gaseous MoH2Cl2⁻, quartet, anion of: dichlorodihydridomolybdenum by ωB97X-D3(BJ) => Mo-H distance (center to ligand) 1.699 Å, Mo-Cl distance (center to ligand) 2.394 Å, Cl-Mo-Cl angle 147 degrees, Cl-Mo-H angle 101 degrees, H-Mo-H angle 98 degrees
gas-phase insertion MoH2Cp2 + SiF2 → MoH(SiHF2)Cp2 by ωB97X-D3(BJ) => Mo-H distance (broken bond, in the product) 3.38 Å, Mo-H Mayer bond order (broken bond, in the product) 0.02, Mo-Si distance (new bond in the product) 2.44 Å, Mo-Si Mayer bond order (new bond in the product) 0.92, Si-H distance (new bond in the product) 1.49 Å, Si-H Mayer bond order (new bond in the product) 0.91
exchange reaction MoCl4(g) + BH3(g) → MoHCl3(g) + BH2Cl(g) by ωB97X-D3(BJ) => Mo-H distance (new bond in the first product) 1.65 Å, Mo-H Mayer bond order (new bond in the first product) 0.98, Hirshfeld charge on the Mo in the first product 0.57 e
gaseous MoHF5⁻, doublet, anion of: pentafluorohydridomolybdenum by ωB97X-D3(BJ) => Mo-H distance 1.699 Å, shortest Mo-F distance (center to ligand) 1.853 Å, longest Mo-F distance (center to ligand) 1.936 Å, smallest F-Mo-F angle 82 degrees, largest F-Mo-F angle 171 degrees, smallest F-Mo-H angle 76 degrees
gaseous MoHCl3 by PBE0-D3(BJ) => Mo-H distance (centre to ligand) 1.649 Å, Mo-Cl distance (centre to ligand) 2.226 Å, intrinsic atomic orbital charge on the central Mo 1.00 e, Bader charge on the central Mo 1.71 e
gaseous MoHCl3(NCMe)2, NCMe: acetonitrile by PBE0-D3(BJ) => Mo-H distance (centre to ligand) 1.680 Å, shortest Mo-Cl distance (centre to ligand) 2.304 Å, longest Mo-Cl distance (centre to ligand) 2.337 Å, Mo-N distance (centre to ligand) 2.167 Å, intrinsic atomic orbital charge on the central Mo 1.08 e, Bader charge on the central Mo 1.90 e
gaseous MoHBr4 by PBE0-D3(BJ) => Mo-H distance (centre to ligand) 1.645 Å, shortest Mo-Br distance (centre to ligand) 2.362 Å, longest Mo-Br distance (centre to ligand) 2.413 Å, intrinsic atomic orbital charge on the central Mo 0.91 e, Bader charge on the central Mo 1.65 e
gaseous MoH2, name: molybdenum dihydride by ωB97X-D3(BJ) => Mo-H distance (center to ligand) 1.714 Å, H-Mo-H angle 109 degrees
gas-phase reaction MoH2Cp2 + Si(NH2)4 → MoH(NH2)Cp2 + SiH(NH2)3, second reactant: a molecular model of an amino group; surface modeled: silicon nitride by ωB97X-D3(BJ) => Mo-H distance (reacting bond in the first reactant) 1.67 Å, Mo-H Mayer bond order (reacting bond in the first reactant) 0.84, Hirshfeld charge on the Mo in the first reactant 0.35 e, Si-N distance (reacting bond in the second reactant) 1.72 Å, Si-N Mayer bond order (reacting bond in the second reactant) 1.18, Hirshfeld charge on the Si in the second reactant 0.46 e
gaseous MoH(NMe2)3 by PBE0-D3(BJ) (remark: a ground state's spin is unsure) => Mo-H distance (centre to ligand) 1.689 Å, Mo-N distance (centre to ligand) 1.950 Å, intrinsic atomic orbital charge on the central Mo 1.15 e, Bader charge on the central Mo 1.83 e
reactant complex of the gas-phase oxidative addition MoCp(CO)(NO) + Si2H6 → Mo(SiH3)2Cp(CO)(NO), total electron spin 0 by ωB97X-D3(BJ) => Mo-H distance (additional bond between the two reactants) 1.73 Å, Mo-H Mayer bond order (additional bond between the two reactants) 0.59, total Hirshfeld charge on the first reactant's atoms 0.18 e
gas-phase reaction MoO2Br2 + SiH(OSiH3)3 → MoH(O)2Br + SiBr(OSiH3)3, second reactant: a molecular model of a hydride; surface modeled: silica by ωB97X-D3(BJ) => Mo-H distance (new bond in the first product) 1.70 Å, Mo-H Mayer bond order (new bond in the first product) 0.93, Hirshfeld charge on the Mo in the first product 0.83 e, Si-Br distance (new bond in the second product) 2.22 Å, Si-Br Mayer bond order (new bond in the second product) 1.08, Hirshfeld charge on the Si at the reaction site in the second product 0.55 e
exchange reaction MoF6(g) + SiH2Cl2(g) → MoHF5(g) + SiHCl2F(g) by ωB97X-D3(BJ) => Mo-H distance (new bond in the first product) 1.65 Å, Mo-H Mayer bond order (new bond in the first product) 0.92, Hirshfeld charge on the Mo in the first product 1.06 e, Si-F distance (new bond in the second product) 1.59 Å, Si-F Mayer bond order (new bond in the second product) 1.15, Hirshfeld charge on the Si in the second product 0.43 e
gaseous MoH2Cl, name: chlorodihydridomolybdenum by ωB97X-D3(BJ) => Mo-H distance (center to ligand) 1.692 Å, Mo-Cl distance 2.246 Å, smallest Cl-Mo-H angle 111 degrees, largest Cl-Mo-H angle 112 degrees, H-Mo-H angle 107 degrees
gaseous MoH2F3, name: trifluorodihydridomolybdenum by ωB97X-D3(BJ) => Mo-H distance (center to ligand) 1.641 Å, shortest Mo-F distance (center to ligand) 1.837 Å, longest Mo-F distance (center to ligand) 1.867 Å, smallest F-Mo-F angle 110 degrees, largest F-Mo-F angle 119 degrees, smallest F-Mo-H angle 79 degrees